Compound  Space group  System  Functional  Remark  Result
baddeleyite-type hafnium dioxide  -  Co interstitial defect (Co(i)), charge 0, spin 1/2, about C1 symmetry, nucleus: Hf with 7 O at 2.10 to 2.26 Å and 1 Co at 2.75 Å, 2.75 Å from the atom with the most spin  hybrid DFT (HSE06)  -  net unpaired spin inside the atomic Voronoi polyhedron -0.124 electrons; s-projected spin magnetization within the atom's PAW sphere -0.001 electrons; local p-channel spin population (PAW-sphere projection) -0.002 electrons; d-orbital spin population in the atom's PAW sphere -0.106 electrons
cubic indium sesquioxide  -  N-H pair (N(O)–H(i)), charge +1, spin 1/2, about C1 symmetry, nucleus: In with 5 O at 2.15 to 2.23 Å and 1 N at 2.19 Å, 2.19 Å from the atom with the most spin  DD-PBE0 on HSE06 geometries  this charge is never the stable one  net unpaired spin inside the atomic Voronoi polyhedron -0.006 electrons
4H-SiC  P63mc  P on Si's site next to a vacancy of Si, 4H polytype, charge -2, spin 1/2, on the hexagonal site of Si and the quasi-cubic site of Si, about C1 symmetry, nucleus: Si with 4 C at 1.83 to 1.90 Å, 1.83 Å from the atom with the most spin  hybrid DFT (HSE06)  -  net unpaired spin inside the atomic Voronoi polyhedron 0.006 electrons; s-projected spin magnetization within the atom's PAW sphere -0.004 electrons; local p-channel spin population (PAW-sphere projection) -0.008 electrons; d-orbital spin population in the atom's PAW sphere 0.011 electrons
Si (elemental silicon)  -  Ga-C pair (Ga(Si)–C(i)), charge 0, spin 1/2, about C2v symmetry, nucleus: Si with 4 Si at 2.35 to 2.36 Å, 8.95 Å from the atom with the most spin, mean of 4 alike  r2SCAN on HSE06 geometries  -  net unpaired spin inside the atomic Voronoi polyhedron 0.003 electrons
orthorhombic Si2N2O (disilicon dinitride oxide)  Cmc21  O-vacancy pair (O(N)–V(N)), charge +1, spin 1/2, about C1 symmetry, nucleus: Si with 1 O at 1.62 Å and 3 N at 1.71 to 1.73 Å, 3.0 Å from the atom with the most spin  r2SCAN on HSE06 geometries  this charge is never the stable one  net unpaired spin inside the atomic Voronoi polyhedron 0.007 electrons
zinc-blende SiGe  F-43m  C on Si's site next to interstitial H, an ordered alloy, charge 0, spin 1/2, about C3v symmetry, nucleus: C with 1 H at 1.11 Å and 3 Ge at 2.05 Å, part of the defect, 3.27 Å from the atom with the most spin  r2SCAN on HSE06 geometries  -  net unpaired spin inside the atomic Voronoi polyhedron 0.065 electrons
low quartz (silicon dioxide)  -  Sn-O pair (Sn(Si)–O(i)), charge +1, spin 1/2, about C1 symmetry, nucleus: Sn with 5 O at 1.88 to 2.24 Å, part of the defect, 2.2 Å from the atom with the most spin  DD-PBE0 on HSE06 geometries  -  net unpaired spin inside the atomic Voronoi polyhedron -0.003 electrons
beta-Si3N4  P63/m  C on Si's site next to O on N's site, charge -2, spin 1/2, on the N site with 3 Si at a mean 1.74 Å, about C1 symmetry, nucleus: Si with 4 N at 1.72 to 1.74 Å, 2.51 Å from the atom with the most spin  PBEsol on HSE06 geometries  -  net unpaired spin inside the atomic Voronoi polyhedron 0.010 electrons
rutile stannic oxide  -  oxygen–tin divacancy (V(O)–V(Sn)), charge -1, spin 1/2, about C1 symmetry, nucleus: Sn with 6 O at 1.97 to 2.10 Å, 3.82 Å from the atom with the most spin  hybrid DFT (HSE06)  -  net unpaired spin inside the atomic Voronoi polyhedron 0.000 electrons